First-principles data

crystal, symmetry, system, theory, result
GaBeB3O7, "Pnna, No. 52", -, HSE06 hybrid DFT, E_form -2.44 eV per atom
Zn3Mg17Nd3Ca3Li3, "R3m, No. 160", ISPIN = 1, r2SCAN meta-GGA, density 2.81 g/cc; density of states at the Fermi energy 0.56 per eV per atom
Ni4Mg3P4, "Immm, No. 71", "(011) face, ISPIN = 1", r2SCAN meta-GGA, surface formation energy 1.16 J/m²
CuGa2O6P, "C2/c, No. 15", (010) face, r2SCAN meta-GGA, valence band maximum below the vacuum level 5.66 eV